First-principles data

compound & symmetry & method & long-wavelength refractive index & ε$_{∞}$ & n(589 nm) & birefringence Δn at long wavelengths & birefringence (λ = 589 nm) & direct absorption edge (α = 1 μm⁻¹) [eV] \\
\hline
BaSmFe$_{2}$O$_{5}$ & P4/mmm & r2SCAN+U shifted to the HSE06 gap & 2.56 & 6.76 & 1.86 & 0.939 & 1.470 & 1.65 \\